Ta₃MoZn₂C₂ (P3m1) was studied in MACE-MPA-0 (machine-learned potential), where its bulk modulus equals 184 GPa.
ZnIn₂PbCl₆ (R3) was studied in PBEsol, where its bulk modulus equals 25 GPa.
Within rVV10, NaLiH₆PtO₆ (P3) is found to have a bulk modulus of 43 GPa.
Within PBEsol, Cs3RbTl2In2Te4 (Pm) is found to have a bulk modulus of 15 GPa.
SrAu₂GaSn (I4̄m2) was studied in PET-MAD-S 1.6 (machine-learned potential), where its bulk modulus equals 68 GPa.
Al2S2Se (Imm2) was studied in PBEsol, where its bulk modulus equals 33 GPa.
Within PBEsol, CaPtSi2 (P63/mmc) is found to have a bulk modulus of 79 GPa.
Within PET-OMat-S (machine-learned potential), InGa2NAs2 (Cm) is found to have a bulk modulus of 71 GPa.
Na₃UO₄ (I4/mmm) was studied in MACE-MPA-0 (machine-learned potential), where its bulk modulus equals 68 GPa.
Within PET-OMat-S (machine-learned potential), RbCsHgTe (F4̄3m) is found to have a bulk modulus of 11 GPa.
Within PBEsol, ScRhCuAl (F4̄3m) is found to have a bulk modulus of 145 GPa.
Within HSE06, YPt5Al2 (I4/mmm) is found to have a bulk modulus of 189 GPa.